First-principles data

Task: estimate the PBE+D3(BJ) result for ZnSn₂CaO₄ (space group I4mm).
Answer: density 4.795 g/cm^3, mean distance to the closest neighbouring atom 2.091 Å, lattice parameter a 5.558 Å, unit cell dimension c 9.122 Å and ⟨d⟩ from the Ca site to its 4 NNs 2.276 Å

Q: What does r2SCAN+rVV10 give for ordered W₀.₅Mo₀.₅Te₂ (space group P6̄m2) (at 4.5 GPa)?
A: The lowest zone-centre optic mode frequency (negative when imaginary) is 34.53 cm^-1.

Task: estimate the GGA-PBE result for Zn₆Co₇Ge₂ (space group Fd3̄m).
Answer: maximum local spin moment 0.530 μB

Task: estimate the GGA-PBE result for L12 Pd₃Ni.
Answer: average volume per atom 14.3 Å³ per atom

Q: What does GGA-PBE give for Si2GeSn (space group R3m) (+1.5% biaxial strain in the (10-10) plane)?
A: The unit cell dimension c is 20.64 Å, the density is 4.055 g/cm^3, the mean distance to the closest neighbouring atom is 2.491 Å, the minimum first-shell distance around Ge is 2.446 Å, the maximum first-shell Ge–neighbour separation r_max is 2.607 Å and the strain perpendicular to the (101̄0) plane is -0.901 %.

Task: estimate the r2SCAN meta-GGA result for Bi₂Mg₂Ca (space group P3̄m1).
Answer: theoretical bandgap energy 1.05 eV

Task: estimate the PBE+U result for YFeTeO6 (space group P-31c).
Answer: average volume per atom 12.8 Å³ per atom

Q: What does r2SCAN meta-GGA give for NbTaO₅ (space group C2/m) (-3.6% [010] uniaxial strain)?
A: The theoretical bandgap energy is 2.63 eV.

Task: estimate the optB88-vdW result for Al₅CuMoTa (space group P4/mmm) (biaxially strained by -1% in the (001) plane).
Answer: theoretical bandgap energy 0.00 eV

Task: estimate the GGA-PBEsol result for Hf3W3Zr2C4 (space group P3m1) (+1.2% biaxial strain in the (0001) plane).
Answer: theoretical bandgap energy 0.00 eV

Task: estimate the MACE-MPA-0 (machine-learned potential) result for Mg₂Pb₄Se₄TeS (space group Amm2).
Answer: lowest zone-centre optic mode frequency (negative when imaginary) -116.5 cm^-1

Q: What does GGA-PBE give for thiospinel Ir₂CuS₄ (space group Fd3̄m)?
A: The heat of formation is -0.37 eV atom⁻¹.

Task: estimate the MACE-MPA-0 (machine-learned potential) result for Ca3BiPAs2 (space group P-6m2) (remark: without LO-TO splitting).
Answer: ω_max(Γ) 279 cm^-1

Q: What does GLLB-SC give for Ga₄ScYN₆ (space group Cm) (biaxially strained by +2.4% in the (001) plane)?
A: The effective mass of electrons is 0.37 m₀.

Q: What does HSE06@PBE give for SiO₂ (space group P6₂22)?
A: The theoretical bandgap energy is 7.53 eV.
Measurements on SiO2 (phase not stated) find a band gap of 9.0 eV (indirect).

Task: estimate the GGA-PBE result for Pb₂SbCl (space group P3m1).
Answer: direction-averaged hole mass m_h (harmonic mean) 0.969 m₀

Q: What does GGA-PBE give for rhombohedral CoMnLa₂O₆?
A: The theoretical bandgap energy is 0.00 eV.

Q: What does GGA-PBE give for a sheet of TiReS2Se2?
A: The mean distance to the closest neighbouring atom is 2.434 Å, the out-of-plane distance between the outermost atoms is 3.394 Å, the lattice parameter a is 3.274 Å, the unit-cell edge length b is 5.748 Å and the ⟨d⟩ from the Ti site to its 6 NNs is 2.494 Å.

Q: What does r2SCAN+rVV10 give for SnBi₂NiO₆ (space group Cm) (remark: not the ground state)?
A: The magnetization M is 0.20 μ_B/atom.

Q: What does AM05 give for anhydrite (CaSO₄) (biaxially strained by -0.8% in the (001) plane)?
A: The direction-averaged hole mass m_h (harmonic mean) is 3.438 m₀.

Q: What does r2SCAN meta-GGA give for IrRu₃O₈ (space group C2/m)?
A: The theoretical bandgap energy is 0.00 eV.

Task: estimate the HSE06@PBE result for tetragonal SnK₂Br₆ (-1% [100] uniaxial strain).
Answer: theoretical bandgap energy 2.58 eV

Task: estimate the r2SCAN meta-GGA result for an ultrathin sheet of GaInSSe (in-plane uniaxial ε = +4.8%, ⊥ shortest lattice translation, other dimensions kept constant) (remark: doubtful).
Answer: ionization potential 6.34 eV

Q: What does GGA-PBE give for Zn₂CdMgO₄ (space group Amm2) (+0.75% [010] uniaxial strain)?
A: The theoretical bandgap energy is 0.73 eV.